Simulation summary

formula  case  functional  remark  initial-state O 1s binding-energy shift (relative to its element's mean in the defect-free film) [eV]  initial-state O 1s binding-energy shift (relative to the same atom without the defect) [eV]
amorphous Ga-Zn mixed oxide with a molar Ga-to-Zn ratio of 5:1  O atom (bonded to 2 Ga and 1 Zn; 3.36 Å from the defect) at interstitial H (charge -1; as a hydroxyl; nearest metals Ga at 2.4 Å, Ga at 2.6 Å, Ga at 2.7 Å, Zn at 3.0 Å and Ga at 3.2 Å)  r2SCAN meta-GGA  not checked against measurements; a learned potential made the glass; metals trap two of the electrons; without the cell's charged background, about 0.2 eV higher per unit of positive charge; with the core hole its sign may differ  -0.38  0.06